Calculated properties

Compound; Symmetry; System; Functional; Remark; Substitution energy [eV]
ordered ZnSn0.5Si0.5N2; I-4, no. 82; tin-site bismuth (Bi_Sn), substitution level 1/5; HSE; -; 3.1
Y2IrPt3Al4; P-4m2, no. 115; aluminum-site indium (In_Al) (site 1 of 3), substitution level 1/16; PET-OMAD-S (machine-learned potential); -; 1.0
calcium titanate-type MgAl2O4; -; oxygen-site phosphorus (P_O) (next to 2 Al and 2 Mg), substitution level 1/40; r2SCAN+D3(BJ); -; 10.1
K2VCl3F; Immm, no. 71; chlorine-site selenium (Se_Cl) (next to 1 V), substitution level 1/15; GGA-PBEsol; not the ground state; 1.3